{"formula": "amorphous MoO3 with 4.1 OH per nm² (a model of molybdenum's native oxide)", "case": "reaction O-H* + Ru(tmm)(CO)3 → O-Ru(CO)3(tmm·H)* (Ru(tmm)(CO)3 = tricarbonyl(trimethylenemethane)ruthenium) at a full inhibitor layer of 3-hexyne (bound by hexyne + H* → C6H11*; 2.7 per nm²), less one molecule per cell,, 1.46 nm² cell, gas at 10 Pa", "xc": "transition-state theory on r2SCAN+rVV10", "remark": "not checked against measurements; a surface atom is drawn up, over an unknown barrier; an unconfirmed saddle; one patch of a glass that a learned potential made; the product can fall back, so it assumes a further step that takes 1 s; with estimated vibrations", "log10 of net reaction events per site per second at 150 °C, disregarding competing reactions": -12.2, "log10 of net reaction events per site per second at 250 °C, disregarding competing reactions": -11.3, "log10 of net reaction events per site per second at 350 °C, disregarding competing reactions": -11.6}
{"formula": "amorphous oxide of Ga and Zn in the atomic ratio 1:5", "case": "Zn atom (neighbours O at 1.89, 1.98, 1.99 and 2.04 Å; nearest metal Zn at 2.90 Å; 3.47 Å from the defect) at interstitial H (charge 0; as H on metal; nearest metals Zn at 1.7 Å, Zn at 1.8 Å, Zn at 3.1 Å, Zn at 3.3 Å and Ga at 3.3 Å)", "xc": "r²SCAN", "remark": "a learned potential made the glass; the structure isn't a minimum in HSE06; this form is never the stable one in HSE06", "s-orbital spin population in the atom's PAW sphere [electrons]": -0.002, "p-orbital spin population in the atom's PAW sphere [electrons]": -0.001, "on-site d spin population (PAW sphere) [electrons]": 0.010}
{"formula": "amorphous mixed oxide of indium, gallium and zinc in the atomic proportions 3:1:1", "case": "O atom (bonded to 3 In; 2.73 Å from the defect) at an O vacancy holding one H (charge -1; as H on metal; the missing O was bonded to 2 In and 2 Zn; nearest metals Ga at 1.6 Å, In at 1.6 Å, Zn at 2.1 Å, Ga at 3.2 Å and Zn at 3.4 Å)", "xc": "r²SCAN", "remark": "such values missed their lab check; a learned potential made the glass; it may ionize in a larger cell; metals trap two of the electrons, and in HSE06 such forms are almost never as stable as charge +1", "C_Q(¹⁷O) [MHz]": 6.07, "η_Q": 0.45}
{"formula": "gas-phase electron-impact dissociative ionization TaCl₄(OSiH₃) + e⁻ → SiH₃O⁺ (rearranged) + TaCl₄ + 2e⁻", "xc": "B2GP-PLYP-D3(BJ)//ωB97X-D3(BJ)", "remark": "not checked against measurements", "reaction threshold energy from thermochemistry at 0 K [eV]": 11.06}
{"formula": "zinc-blende AlP", "sg": "F-43m", "case": "Mo on Al's site, charge +1, 2 unpaired electrons, no free-carrier scattering, 1e20 defects/cm³, 300 K, relaxation-time approximation", "xc": "r2SCAN + T-matrix and Boltzmann transport", "remark": "this method missed its lab check on dopants that give free carriers; the defect's scattering is probably a little low; leaves out scattering by the defect's spin or reorientation", "frequency up to which the spectral thermal conductivity integrates to 50% of κ_lat [THz]": 2.8, "phonon MFP at 50% thermal conductivity accumulation [nm]": 91}
{"formula": "H-terminated Ge(001)-(2×1) except at the reaction site", "case": "reaction Cl* + H* → HCl(g) (recombinative desorption; both atoms leave one Ge atom) with both atoms from the first of two neighbouring top atoms that aren't dimerised (GeH-Cl and GeH-H), periodic surface cell, 2.56 nm²", "xc": "transition-state theory on r2SCAN+rVV10", "remark": "this method missed its lab check on barriers", "log₁₀ of the first-order rate constant for barrier crossing at 300 °C, in s⁻¹": -2.5, "log₁₀ of the first-order rate constant for barrier crossing at 400 °C, in s⁻¹": -0.1, "log₁₀ of the first-order rate constant for barrier crossing at 500 °C, in s⁻¹": 1.8}
{"formula": "reaction BH₂(SiH₃)(g) + e⁻ → BH₂(g) + SiH₃⁻(g)", "xc": "ωB97M-V//ωB97X-D3(BJ)", "remark": "not checked against measurements", "reaction threshold energy from thermochemistry at 0 K [eV]": 2.27}
{"formula": "reaction Rh(CH2CHCHCH2)(Cp)* → Rh(CH2CHCHCH2)* + (Cp)* on Rh(211)", "xc": "rev-vdW-DF2", "remark": "this method missed its lab check; no saddle, and the path may rise further", "maximum energy along the proposed reaction path, relative to the adsorbed reactant [eV]": 0.13, "barrier along the proposed path, relative to the gas-phase reactant [eV]": -3.71}